Computed values

Within MACE-MPA-0 (machine-learned potential), SnGeSe2 (space group P21/m) (remark: doubtful: it includes the strain energy of another functional's geometry) is found to have a relative energy vs. P21/c ordering of 5.150 meV per atom.